NbCoPt2 intermetallic (P4/mmm) | r²SCAN | permittivity at 633 nm (ε1): 9.0 | permittivity at 633 nm (ε2): 34
ordered ZnW0.5Mo0.5O3 (P2_1/c) | r²SCAN+U | field gradient Vzz (Zn): -5.37 ×10²¹ V/m² | field gradient's asymmetry (Zn): 0.45 | quadrupole coupling size (Zn): 15.8 MHz | highest NQR line (Zn): 4.58 MHz | field gradient Vzz (W): 23.6 ×10²¹ V/m² | field gradient's asymmetry (W): 0.54
WRuZn intermetallic (P4/nmm) | r²SCAN | resistivity times mean free path along worst axis: 133 ×10⁻¹⁶ Ω m²
K3NpO4(O2)2 (P2_1/c) | r²SCAN | nearest neighbours (O–O): 1.33 Å | nearest neighbours (Np–O): 1.88 Å | nearest neighbours (K–O): 2.67 Å